Simulation summary

At the GGA-PBEsol level, orthorhombic FrK₃Br₄ (Cmmm) shows a Voigt–Reuss–Hill shear modulus of 7.00 GPa, an E_VRH of 18.05 GPa, a VRH Poisson's ratio of 0.288, a polycrystalline longitudinal sound velocity of 2.585 km s⁻¹ and a shear sound speed (polycrystalline) of 1.409 km s⁻¹.
According to GGA-PBEsol, cubic Ca₂AgAs (Fm3̄m) has a Voigt–Reuss–Hill shear modulus of 30.72 GPa, an E_VRH of 76.70 GPa, an elastic modulus C11 of 100.7 GPa, an elastic modulus C12 of 25.86 GPa, an elastic modulus C44 of 26.91 GPa and a VRH Poisson's ratio of 0.248.
At the PET-OMat-S (machine-learned potential) level, tetragonal TiAuZn (P4mm) shows a Voigt–Reuss–Hill shear modulus of 41.63 GPa, an E_VRH of 111.1 GPa, an elastic modulus C11 of 138.7 GPa, an elastic modulus C12 of 96.98 GPa, an elastic modulus C13 of 97.24 GPa and an elastic modulus C33 of 147.7 GPa.
According to PET-OMAD-S (machine-learned potential), tetragonal HfTiN₂S (I4mm) has a Voigt–Reuss–Hill shear modulus of 23.61 GPa, an E_VRH of 66.82 GPa, an elastic modulus C11 of 161.4 GPa, an elastic modulus C12 of 116.6 GPa, an elastic modulus C13 of 101.8 GPa and an elastic modulus C33 of 225.4 GPa.
According to PET-MAD-S 1.6 (machine-learned potential), tetragonal BaZn₂InSn (I4̄m2) has a Voigt–Reuss–Hill shear modulus of 30.14 GPa, an E_VRH of 73.85 GPa, an elastic modulus C11 of 71.49 GPa, an elastic modulus C12 of 26.68 GPa, an elastic modulus C13 of 31.74 GPa and an elastic modulus C33 of 81.22 GPa.
At the PET-OMAD-S (machine-learned potential) level, orthorhombic calcium scandate (Cmcm) shows a Voigt–Reuss–Hill shear modulus of 86.67 GPa, an E_VRH of 218.4 GPa, a VRH Poisson's ratio of 0.260, a polycrystalline longitudinal sound velocity of 8.234 km s⁻¹, a shear sound speed (polycrystalline) of 4.688 km s⁻¹ and an elastic Debye temperature θD of 684.0 K.
According to PET-OMat-S (machine-learned potential), CoNiZn2 (P4/mmm) has a Voigt–Reuss–Hill shear modulus of 62.47 GPa, an E_VRH of 164.9 GPa, an elastic modulus C11 of 272.9 GPa, an elastic modulus C12 of 46.17 GPa, an elastic modulus C13 of 140.0 GPa and an elastic modulus C33 of 173.3 GPa.
According to MACE-MPA-0 (machine-learned potential), orthorhombic Ca₂PdO₄ (Cmmm) has a Voigt–Reuss–Hill shear modulus of 48.55 GPa, an E_VRH of 124.3 GPa, a VRH Poisson's ratio of 0.280, a polycrystalline longitudinal sound velocity of 6.202 km s⁻¹, a shear sound speed (polycrystalline) of 3.427 km s⁻¹ and an elastic Debye temperature θD of 467.5 K.
According to PET-OMat-S (machine-learned potential), orthorhombic ZrAg₅ (Cmmm) has a Voigt–Reuss–Hill shear modulus of 24.53 GPa, an E_VRH of 67.74 GPa, a VRH Poisson's ratio of 0.381, a polycrystalline longitudinal sound velocity of 3.689 km s⁻¹, a shear sound speed (polycrystalline) of 1.619 km s⁻¹ and an elastic Debye temperature θD of 205.2 K.
According to GGA-PBEsol, cubic Ra₂YSbO₆ (Fm3̄m) has a Voigt–Reuss–Hill shear modulus of 82.69 GPa, an E_VRH of 206.9 GPa, a VRH Poisson's ratio of 0.251, a polycrystalline longitudinal sound velocity of 5.484 km s⁻¹ and a shear sound speed (polycrystalline) of 3.163 km s⁻¹.
According to PET-OMAD-S (machine-learned potential), In3Ga2P4Sb (Cm) has a Voigt–Reuss–Hill shear modulus of 31.75 GPa, an E_VRH of 81.62 GPa, a highest Γ-point phonon frequency of the simulation cell of 349.5 cm⁻¹, an In₅P₄Sb–Ga₅P₄Sb mixing energy (Cm endmembers as reference) of 4.371 meV/atom, a VRH Poisson's ratio of 0.285 and a Vickers hardness HV from an empirical formula of 4.795 GPa.
At the MACE-MPA-0 (machine-learned potential) level, monoclinic La₂LuY₃Bi₆ (C2/m) shows a Voigt–Reuss–Hill shear modulus of 29.30 GPa, an E_VRH of 73.64 GPa, a highest Γ-point phonon frequency of the simulation cell of 147.9 cm⁻¹, a LaYBi₂–LuYBi₂ mixing energy (R3̄m endmembers as reference) of 6.928 meV/atom, a VRH Poisson's ratio of 0.257 and a polycrystalline longitudinal sound velocity of 3.302 km s⁻¹.